First-principles data

gaseous RuCp⁻, quintet, anion of: (cyclopentadienyl)ruthenium / B2GP-PLYP-D3(BJ)//ωB97X-D3(BJ) (remark: the singlet is spin-contaminated, so the true gap may differ much; a ground state's spin is unsure) / singlet energy relative to the quintet (without ZPE): 0.15 eV
gaseous Mo(O)H⁻, quintet, anion of: hydridooxomolybdenum / r2SCAN-D4//ωB97X-D3(BJ) (remark: the singlet is spin-contaminated, so the true gap may differ much; a ground state's spin is unsure) / singlet energy relative to the quintet (without ZPE): 0.41 eV
gaseous MoH(CO)⁻, quintet, anion of: carbonylhydridomolybdenum / r2SCAN-D4//ωB97X-D3(BJ) (remark: the singlet is spin-contaminated, so the true gap may differ much; a ground state's spin is unsure) / singlet energy relative to the quintet (without ZPE): 0.32 eV
gaseous Ru(Me-amd)⁻, quintet, anion of: (N,N'-dimethylacetamidinato)ruthenium / PBE0-D3(BJ)//ωB97X-D3(BJ) (remark: the singlet is spin-contaminated, so the true gap may differ much) / singlet energy relative to the quintet (without ZPE): 0.37 eV
gaseous Ru(acac)⁻, quintet, anion of: (acetylacetonato)ruthenium / ωB97M-V//ωB97X-D3(BJ) (remark: the singlet is spin-contaminated, so the true gap may differ much) / singlet energy relative to the quintet (without ZPE): 0.32 eV
gaseous Nb(SH)2⁻, quintet, anion of: bis(sulfanyl)niobium / ωB97M-V//ωB97X-D3(BJ) (remark: the singlet is spin-contaminated, so the true gap may differ much; a ground state's spin is unsure) / singlet energy relative to the quintet (without ZPE): 0.37 eV
gaseous RuOCl⁻, quintet, anion of: chlorooxoruthenium / PBE0-D3(BJ)//ωB97X-D3(BJ) (remark: the singlet is spin-contaminated, so the true gap may differ much) / singlet energy relative to the quintet (without ZPE): 0.50 eV
gaseous WCl2, name: tungsten dichloride / r2SCAN-D4//ωB97X-D3(BJ) (remark: the singlet is spin-contaminated, so the true gap may differ much; a ground state's spin is unsure) / singlet energy relative to the quintet (without ZPE): 0.49 eV
gaseous Mo(iPrCp)H2⁻, quintet, anion of: dihydrido(isopropylcyclopentadienyl)molybdenum / r2SCAN-D4//ωB97X-D3(BJ) (remark: the singlet is spin-contaminated, so the true gap may differ much; a ground state's spin is unsure) / singlet energy relative to the quintet (without ZPE): 0.38 eV
gaseous Ru(OMe)2, name: dimethoxoruthenium / B2GP-PLYP-D3(BJ)//ωB97X-D3(BJ) (remark: the singlet is spin-contaminated, so the true gap may differ much) / singlet energy relative to the quintet (without ZPE): 0.56 eV
gaseous WClBr, name: bromochlorotungsten / B2GP-PLYP-D3(BJ)//ωB97X-D3(BJ) (remark: the singlet is spin-contaminated, so the true gap may differ much; a ground state's spin is unsure) / singlet energy relative to the quintet (without ZPE): 0.48 eV
gaseous RuOBr⁻, quintet, anion of: bromooxoruthenium / ωB97M-V//ωB97X-D3(BJ) (remark: the singlet is spin-contaminated, so the true gap may differ much) / singlet energy relative to the quintet (without ZPE): 0.39 eV
gaseous Ru(dmae)⁻, quintet, anion of: (2-dimethylaminoethoxo)ruthenium / B2GP-PLYP-D3(BJ)//ωB97X-D3(BJ) (remark: the singlet is spin-contaminated, so the true gap may differ much) / singlet energy relative to the quintet (without ZPE): 0.45 eV
gaseous Mo(PMe3)2, name: bis(trimethylphosphine)molybdenum / r2SCAN-D4//ωB97X-D3(BJ) (remark: the singlet is spin-contaminated, so the true gap may differ much) / singlet energy relative to the quintet (without ZPE): 0.26 eV
gaseous NbMe2⁻, quintet, anion of: dimethylniobium / ωB97M-V//ωB97X-D3(BJ) (remark: the singlet is spin-contaminated, so the true gap may differ much; a ground state's spin is unsure) / singlet energy relative to the quintet (without ZPE): 0.35 eV
gaseous RuF3Cl, name: chlorotrifluororuthenium / ωB97M-V//ωB97X-D3(BJ) (remark: a ground state's spin is unsure) / singlet energy relative to the quintet (without ZPE): 0.11 eV / triplet–quintet electronic energy gap, E(triplet) − E(quintet): 0.20 eV
gaseous RuF5⁻, quintet, anion of: ruthenium pentafluoride / r2SCAN-D4//ωB97X-D3(BJ) (remark: the singlet is spin-contaminated, so the true gap may differ much; a ground state's spin is unsure) / singlet energy relative to the quintet (without ZPE): 0.67 eV
gaseous Mo(allyl)(CO)⁺, quintet, cation of: (allyl)(carbonyl)molybdenum / B2GP-PLYP-D3(BJ)//ωB97X-D3(BJ) (remark: the singlet is spin-contaminated, so the true gap may differ much; a ground state's spin is unsure) / singlet energy relative to the quintet (without ZPE): 0.22 eV
gaseous CoS⁺, quintet, cation of: cobalt monosulfide / B2GP-PLYP-D3(BJ)//ωB97X-D3(BJ) (remark: the singlet is spin-contaminated, so the true gap may differ much) / singlet energy relative to the quintet (without ZPE): 0.65 eV
gaseous Ru(NMe2)⁺, quintet, cation of: (dimethylamido)ruthenium / B2GP-PLYP-D3(BJ)//ωB97X-D3(BJ) (remark: the singlet is spin-contaminated, so the true gap may differ much; a ground state's spin is unsure) / singlet energy relative to the quintet (without ZPE): -0.01 eV
gaseous RuF2(OH)⁻, quintet, anion of: difluoro(hydroxo)ruthenium / PBE0-D3(BJ)//ωB97X-D3(BJ) (remark: the singlet is spin-contaminated, so the true gap may differ much; a ground state's spin is unsure) / singlet energy relative to the quintet (without ZPE): 0.57 eV
gaseous MoSF⁻, quintet, anion of: fluorosulfidomolybdenum / ωB97M-V//ωB97X-D3(BJ) (remark: the singlet is spin-contaminated, so the true gap may differ much; a ground state's spin is unsure) / singlet energy relative to the quintet (without ZPE): 0.44 eV
gaseous RuF2Cl⁺, quintet, cation of: chlorodifluororuthenium / B2GP-PLYP-D3(BJ)//ωB97X-D3(BJ) (remark: the singlet is spin-contaminated, so the true gap may differ much; a ground state's spin is unsure) / singlet energy relative to the quintet (without ZPE): 0.49 eV
gaseous Cr(PF3)3, name: tris(trifluorophosphine)chromium / PBE0-D3(BJ)//ωB97X-D3(BJ) (remark: a ground state's spin is unsure) / singlet energy relative to the quintet (without ZPE): 0.37 eV